formula & symmetry & theory & ΔH$_{f}$ [eV per atom] \\
\hline
GeSi$_{3}$ & R$\bar{3}$m & HSE06 & 0.01 \\